First-principles data

Task: estimate the HSEsol result for a (001) slab of LaSn (ca. 13 Å thick, outermost lanthanum exchanged for europium).
Answer: computed VBM–CBM gap 0.00 eV

Q: What does LDA give for Al2S2Se [#109]?
A: The computed VBM–CBM gap is 2.63 eV.

Q: What does r2SCAN give for the (001) surface of Co5Ni2 [C2/m] (5.4 Å film)?
A: The computed VBM–CBM gap is 0.00 eV.

Task: estimate the HSE06 result for a (100) slab of CaMg2Cu4 (thickness ≈ 13 Å, indices referred to the ordered cell, Ag substituted for the outermost Cu).
Answer: computed VBM–CBM gap 0.00 eV